DFT results

Ga5AlSb6 in Pm, #6, neutral gallium-on-antimony antisite defect (site 2 of 6), 24-atom cell, from the pure elements by DFT (LDA) (remark: doubtful: it includes the strain energy of another functional's geometry) → formation energy 1.30 eV